First-principles data

With PBEsol, we obtain for Cu_Mn in GaNiMn (P63/mmc) (substituted fraction x = 1/12) a lattice constant a of 4.070 Å, a lattice constant c of 5.065 Å, a mean distance from the doped site to its 14 nearest neighbours of 2.652 Å and a change in volume per atom of -0.124 %.
Calculations on Ga_Si in B31 nickel monosilicide (substituted fraction x = 1/16) with r2SCAN (remark: doubtful: the k-mesh, or the interpolation on it, may be too coarse) yield a lattice constant a of 5.154 Å, a lattice constant b of 3.310 Å and a lattice constant c of 5.617 Å.
With LDA, we obtain for a 2D sheet of SnZrS4 (C2/m) (layer count 2) a density of states within about 0.2 eV of the Fermi level of 0.127 states/eV per atom.
With PBEsol, we obtain for the (0 1 0) surface of InBr (indium monobromide) (Cmcm) (18.1 Å thin film) a surface energy of 0.12 J/m2.
Calculations on the (11-20) surface of VHfN2 (P-6m2) (3.6 Å thin film) with PBEsol yield a mean distance to the nearest neighbour of 1.975 Å, a distance between the film's outermost nuclei of 2.308 Å and a shortest distance between two atoms of 1.956 Å.
Calculations on Si_i[0] in ordered PtGe0.5Si0.5 (Pm) (32-atom cell, chemical potentials of the pure elements) with rev-vdW-DF2 (remark: doubtful: it includes the strain energy of another functional's geometry) yield a formation energy of 3.95 eV.
With r2SCAN, we obtain for the (001) surface of NaHg (Cmcm) (5.3 Å film) (remark: doubtful: it includes the strain energy of another functional's geometry) a surface energy of 0.30 J/m2.
With PBE+D3(BJ), we obtain for a 2D sheet of ordered In0.75Ga0.25Se (Pm) (1L) a formation energy of -0.43 eV/atom.